At the SevenNet-0 (machine-learned potential) level, Na3BS3 [C2/c] (+1.5% shear strain between [001] and [010]) shows an energy relative to the unstrained cell of 0.108 meV/atom and a shear stress of 0.108 GPa.

At the PET-OMAD-S (machine-learned potential) level, O6 Pb2 Sn1 Zr1 [P4mm] (ε_[001] = -2.4%, uniaxial) shows an energy relative to the unstrained cell of 4.846 meV/atom and a uniaxial stress, positive in tension of -4.880 GPa.

According to LDA, Ir1 Mo4 Pt3 [Pmm2] (ε_biax = -2.25% in the (001) plane, all other strains zero) (remark: doubtful) has an energy relative to the unstrained cell of 39.77 meV/atom.

According to LDA, Cu1 Ti1 [P6̄m2] (-2.4% (0001) biaxial strain) (remark: doubtful) has an energy relative to the unstrained cell of 12.09 meV/atom and a mean in-plane stress, positive in tension of -6.693 GPa.

According to r2SCAN, Ag2 Au1 Cu1 In12 [Pmm2] (+1.6% (100) biaxial strain) (remark: doubtful) has an energy relative to the unstrained cell of 2.551 meV/atom.

According to r2SCAN+D3(BJ), ZrGeTe4 [Cmc21] (-1.2% uniaxial strain along [001]) has an energy relative to the unstrained cell of 0.946 meV/atom and a uniaxial stress, positive in tension of -0.830 GPa.

According to PET-OMat-S (machine-learned potential), B2 MgAu (+3% (111) biaxial strain) has an energy relative to the unstrained cell of 15.24 meV/atom and a mean in-plane stress, positive in tension of 4.291 GPa.

At the MACE-MPA-0 (machine-learned potential) level, ordered Cd₀.₅Zn₀.₅Se [P4̄m2] (ε_biax = +3% in the (001) plane, all other strains zero) shows an energy relative to the unstrained cell of 14.03 meV/atom and a mean in-plane stress, positive in tension of 2.635 GPa.

According to PET-MAD-S 1.6 (machine-learned potential), PbSiGe2 [P-4m2] (+1.5% shear strain between [100] and [001]) has an energy relative to the unstrained cell of 0.728 meV/atom and a shear stress of 0.561 GPa.

At the PET-OMAD-S (machine-learned potential) level, ordered Si₀.₅Ge₀.₂₅Sn₀.₂₅ [P3m1] (ε_[112̄0] = +2.25%, uniaxial) shows an energy relative to the unstrained cell of 3.304 meV/atom and a uniaxial stress, positive in tension of 1.965 GPa.

At the r2SCAN level, ordered Sc₀.₇₅Al₀.₂₅N [Cmmm] (ε_[001] = -1%, uniaxial) shows an energy relative to the unstrained cell of 1.374 meV/atom and a uniaxial stress, positive in tension of -4.171 GPa.

At the LDA level, Hf3S4Se2 [P-3m1] (+2% biaxial strain in the (0001) plane, other dimensions held) shows an energy relative to the unstrained cell of 6.918 meV/atom and a mean in-plane stress, positive in tension of 2.853 GPa.